1. LiMg11HgAu5Al6O24 in P-1: r²SCAN+rVV10 net magnetic moment μ 0.0 μB per atom